* ordered Mg2AsBr0.5Cl0.5 [P2/m, #10]: SevenNet-0 (machine-learned potential) mixing energy relative to Mg2AsBr and Mg2AsCl in the R-3m structure -10.50 meV/atom
* Mg8As4Br3Cl [R-3m]: r²SCAN (remark: doubtful: it includes the strain energy of another functional's geometry) mixing energy relative to Mg2AsBr and Mg2AsCl in the R-3m structure 1.989 meV/atom